Within HSE06, WOBr3 (space group C2/m) (+2% uniaxial strain along [100]) is found to have a computed energy band gap of 0.00 eV. Within rev-vdW-DF2, 3R-MoSe2 (space group R3m) (+2.4% biaxial strain in the (0001) plane) is found to have a strain energy of 14.34 meV/atom and a direction-averaged in-plane stress σip (positive for tension) of 4.638 GPa.